Computed values

bilayer of SnSSe (S-Sn-Se from the bottom) on GaSe midway between AbbA BaC and AbbA CbA stacking, stacking listed bottom to top, anions in uppercase, layers strained to a common in-plane lattice constant
functional: DFT (LDA)
remark: not checked against measurements
energy relative to AbbA BaC stacking: 15.03 meV per unit cell
interlayer spacing between the facing atomic planes: 3.046 Å
electrostatic potential step (vacuum above minus below): 154.8 mV

antiparallel bilayer of CdI2-type ZnBr2 on GaSe midway between AbbA BaC and AbbA CbA stacking, stacking listed bottom to top, anions in uppercase, layers strained to a common in-plane lattice constant
functional: rev-vdW-DF2
remark: not checked against measurements; sensitive to the choice of valence shells
energy relative to AbbA BaC stacking: 11.40 meV per unit cell
interlayer spacing between the facing atomic planes: 3.356 Å

bilayer of HfSSe (Se-Hf-S from the bottom) on GaSe midway between AbbA BaC and AbbA CbA stacking, stacking listed bottom to top, anions in uppercase, layers strained to a common in-plane lattice constant
functional: DFT (LDA)
remark: not checked against measurements
energy relative to AbbA BaC stacking: 5.60 meV per unit cell
interlayer spacing between the facing atomic planes: 3.142 Å
electrostatic potential step (vacuum above minus below): -18.8 mV

antiparallel bilayer of CdI<sub>2</sub>-structured ZnCl<sub>2</sub> atop GaS in the AbbA AcB stacking order, stacking listed bottom to top, anions in uppercase, layers strained to a common in-plane lattice constant
functional: r2SCAN+rVV10
remark: not checked against measurements
energy relative to AbbA BaC stacking: 54.36 meV per unit cell
interlayer spacing between the facing atomic planes: 3.737 Å
electrostatic potential step (vacuum above minus below): 26.6 mV